SiO2 in P6222 by PBEsol => formation energy from the elements -2.76 eV per atom [experiment: SiO2 (phase not stated): formation enthalpy -908.3 kJ/mol (298 K)]
In₄Sn₄BiSb₃ in Cm, No. 8 by MS0 (remark: doubtful: it includes the strain energy of another functional's geometry) => energy difference ΔE with respect to the P3m1 ordered configuration 0.574 meV atom⁻¹